DFT results

DFT-HSE06 predicts that B on O's site in wurtzite BeO (P63mc) (charge -3) has an on-site force constant of B (softest direction) of 27.6 eV/Å², an on-site force constant of B (intermediate direction) of 35.4 eV/Å² and an on-site force constant of B (stiffest direction) of 35.4 eV/Å².